Simulation summary

Within DFT (r2SCAN), TlIO3 (space group R3m) (remark: signs depend on the cell's orientation) is found to have an e15 coefficient of 1.18 C m⁻², an e22 coefficient of 0.39 C m⁻², an e31 coefficient of 0.59 C m⁻² and an e33 coefficient of 1.54 C m⁻².